DFT results

## amorphous phase of InGaZnO4 (3 K/ps quench), Zn atom (neighbours O at 1.92, 1.93 and 2.12 Å; H at 1.63 Å; nearest metal Ga at 3.03 Å; 1.63 Å from the defect) at interstitial H (charge -1; as H on metal; nearest metals Zn at 1.6 Å, In at 1.8 Å, In at 3.4 Å, In at 3.4 Å and Zn at 3.4 Å)
r²SCAN results
remark: not checked against measurements; a learned potential made the glass; usually not the lowest form at this charge; includes a lasting rearrangement of the glass; without the cell's charged background, about 0.2 eV higher per unit of positive charge; with the core hole its sign may differ
Zn 1s binding energy shift in the initial-state approximation, relative to the Zn mean in the pristine film: 0.23 eV
initial-state Zn 1s core-level binding energy shift relative to the same atom in the defect-free structure: 0.18 eV